Simulation summary

With PBEsol, we obtain for a (110)-oriented cubic PtVSi surface [F-43m] (4.1 Å thick) a total magnetic moment per atom of 0.3 μ_B/atom.
Calculations on hcp Ni [P63/mmc] with r²SCAN yield a total magnetic moment per atom of 0.7 μ_B/atom. In the lab, Ni (Fm-3m) shows a saturation moment per atom of 0.606 μB (extrapolated to 0 K).
Calculations on a (11-20) slab of hexagonal manganese bismuth (MnBi) [P6_3/mmc] (6.3 Å thick) with MS2 yield a total magnetic moment per atom of 1.9 μ_B/atom.
Calculations on rhombohedral Al3Co [R-3m] with PBEsol yield a total magnetic moment per atom of 0.1 μ_B/atom.
Calculations on dhcp cobalt [P6_3/mmc] with LDA yield a total magnetic moment per atom of 1.6 μ_B/atom. Measurements on Co (phase not stated) find a saturation moment per atom of 1.71 μB (ground state).
Calculations on monoclinic VHfO4 [P2_1/c] with PBEsol yield a total magnetic moment per atom of 0.2 μ_B/atom.
With HSE03, we obtain for CoCrS2Br2 [Pmm2] a total magnetic moment per atom of 0.5 μ_B/atom.
With PBEsol, we obtain for a (11-20)-oriented trigonal PtCoFe surface [P3m1] (5.3 Å thick) a total magnetic moment per atom of 1.7 μ_B/atom.